Calculated properties

Compound  Space group  Case  Method  Result
ordered Si0.5Ge0.5(010) surface  Cm, #8  3.9 Å film with H-terminated surfaces  PBEsol  CBM depth below vacuum 3.0 eV
LiLuSTe(11-20) surface  P3m1, #156  thickness t = 8.2 Å  TASK  theoretical E_gap 3.5 eV